Calculated properties

According to HSE06, the Hg_C defect in diamond (C) (charge -1, spin 1/2, about C3v symmetry, nucleus: C with 4 C at 1.52 to 1.55 Å, 2.28 Å from the atom with the most spin, mean of 3 alike) has a principal ¹³C hyperfine value (smallest in size) of 29.1 MHz, a principal ¹³C hyperfine value (middle in size) of 29.3 MHz, a principal ¹³C hyperfine value (largest in size) of 41.1 MHz and a core-polarization part of the isotropic ¹³C hyperfine coupling of -3.48 MHz.